Calculated properties

Crystal & Symmetry & Case & Functional & Remark & Result \\
\hline
Ag2AsPSe4 & P1 & - & r²SCAN and r²SCAN+rVV10 & signs depend on the cell's orientation & Pockels coefficient (r52) -2.02 pm/V; Pockels coefficient (r41) -1.92 pm/V; Pockels coefficient (r33) -1.55 pm/V; Pockels coefficient (r31) -1.47 pm/V; Pockels coefficient (r51) 1.31 pm/V; Pockels coefficient (r61) -1.10 pm/V \\
Sr-Pt-In compound SrPtIn2 & Cmcm & - & PBEsol + spin-orbit coupling & - & resistivity rise at 300 K 0.34 % per K; resistivity at 77 K 4.6 μΩ cm; resistivity of 8nm wire along best of three axes at 300 K 38 μΩ cm; current weighted mean free path at 300 K 9.1 nm; Drude lifetime at 300 K 14 fs; electronic thermal conductivity by Wiedemann Franz at 300 K 33 W/(m K) \\
CaCuRhF6 (calcium copper rhodium fluoride) & P42nm & - & DFT-r2SCAN & - & largest shear thickness coupling k2 4.3 %; largest clamped film e31f 0.46 C/m²; largest harvesting figure 2.2 GPa \\
AlNb3(AsO4)6 & R3 & - & DFT-r2SCAN & signs depend on the cell's orientation & Pockels coefficient (r33) 1.98 pm/V; Pockels coefficient (r11) 0.97 pm/V; Pockels coefficient (r22) -0.35 pm/V; Pockels coefficient (r41) -0.10 pm/V; Pockels coefficient (r13) -0.04 pm/V; Pockels coefficient (r51) -0.03 pm/V \\
Na5PuO6 (sodium plutonium oxide) & C2/m & - & DFT-r2SCAN & - & nearest neighbours (Pu–O) 1.98 Å; nearest neighbours (Na–O) 2.32 Å \\
BaHI & P4/nmm & p-type transport & r²SCAN + spin-orbit coupling & - & highest power factor over relaxation time (300 K) 5.8 ×10¹⁰ W/(m K² s); highest power factor over relaxation time (600 K) 16 ×10¹⁰ W/(m K² s); highest power factor over relaxation time (900 K) 26 ×10¹⁰ W/(m K² s) \\
BaSr2Fe2O6 (barium strontium iron oxide) & I4/mmm & T/K = 300 & r²SCAN+U & - & frequency below which heat is carried in 100 nm grains (50%) 84 cm-1; frequency below which heat is carried in 100 nm grains (90%) 349 cm-1 \\
K2ThTeO6 & Fm-3m & - & DFT-r2SCAN & - & rms displacement along one axis at 0 K (K) 0.058 Å; rms displacement along one axis at 0 K (Th) 0.025 Å; rms displacement along one axis at 0 K (Te) 0.027 Å; rms displacement along one axis at 0 K (O) 0.062 Å \\